DFT results

chalcopyrite CdSiP<sub>2</sub>, at 2 GPa by PBEsol => average volume per atom 20.5 A^3/atom
Mg<sub>4</sub>IrPdGe<sub>2</sub> (space group P-6m2, hexagonal) by MACE-MPA-0 (machine-learned potential) => average volume per atom 17.8 A^3/atom
MoIn2SbO8 (space group Cmmm) by r2SCAN (remark: not the ground state) => lattice constant a 6.656 Å, lattice constant b 6.854 Å, c lattice constant 6.403 Å, calculated density 6.541 g cm⁻³, mean nearest-neighbor separation 1.987 Å
ZnAlNO (space group Pmc2<sub>1</sub>, orthorhombic) by r2SCAN => lattice thermal conductivity (κ<sub>xx</sub> + κ<sub>yy</sub> + κ<sub>zz</sub>)/3 at 300 K 25.99 W/(m·K), lattice thermal conductivity (κ<sub>xx</sub> + κ<sub>yy</sub> + κ<sub>zz</sub>)/3 at 300 K with one isotope per element 27.08 W/(m·K)